Computed values

TiMnNi2Pt2Al2 [P-4m2, tetragonal] by r2SCAN => Pt–Al nearest-neighbor distance 2.59 Å, Ti–Pt nearest-neighbor distance 2.59 Å, Mn–Ni nearest-neighbor distance 2.60 Å, Ni–Al nearest-neighbor distance 2.60 Å
Sm(CN2)Cl [P21/m] by r2SCAN shifted to the HSE06 gap (remark: 4f levels left out) => absorption threshold for vertical transitions at α = 1 μm⁻¹ 4.90 eV, theoretical absorption onset energy minus bandgap 0.34 eV, absorption threshold for vertical transitions at α = 10 μm⁻¹ 5.02 eV, α at 589 nm (direct transitions only) 0.00 per μm, maximum theoretical PV efficiency for a 0.5-micrometer-thick absorber (direct absorption only) 0.0 %
Na2NpF6 [P321, trigonal], recoil-free γ-ray resonance absorption by neptunium-237 by r2SCAN => Np isomer shift relative to NpAl2 -4 mm/s
Cs2Mg(SeO3)2 [R-3m] by r2SCAN => modulus of the oxygen nuclear quadrupole coupling e²Qq/h 8.47 MHz, highest ν_NQR(O) 2.54 MHz
V6FeCo [P4/mmm, tetragonal] by r2SCAN => logarithmic derivative of the magnetic moment with respect to volume 5.39, bulk modulus −V(∂P/∂V) 162 GPa
MnAlW2O8 [Pc, monoclinic] by r2SCAN+U => effective mass of holes in a direction inclined at 30° to [101] 21 m0, hole effective mass along [010] 25 m0
Ca2AuBi [Fm-3m] by r2SCAN+rVV10 => band-gap shift per unit pressure 5.2 meV/GPa, theoretical hydrostatic deformation potential of the gap (dE_g/dlnV) -0.25 eV, theoretical rate of change of the minimum vertical gap with the natural logarithm of volume -0.25 eV, bulk modulus −V(∂P/∂V) 48.5 GPa
Cr2MnPt9 [P4/mmm, tetragonal] by r2SCAN => formation enthalpy -0.40 eV/atom